First-principles data

| compound | space group | system | functional | remark | net μ_spin per cell [μ_B] |
|---|---|---|---|---|---|
| C14 TiZn2 | P63/mmc | Ga substituting for Zn (12-fold site), 1 in 24 | BLYP | doubtful | 12.76 |